Calculated properties

| compound | space group | case | method | remark | isotropic ¹⁹F hyperfine coupling a [MHz] | axial ¹⁹F hyperfine coupling b (A∥ = a + 2b) [MHz] |
|---|---|---|---|---|---|---|
| magnesium oxide | Fm-3m | F-F pair (F_O–F_O), charge +1, spin 1/2, about D2h symmetry, nucleus: F with 4 Mg at 2.03 to 2.19 Å, part of the defect, 2.4 Å from the atom with the most spin, mean of 2 alike | PBEsol on HSE06 geometries | this charge is never the stable one; in a test radical the isotropic part was over 25% off the all-electron value | 1281 | 32.9 |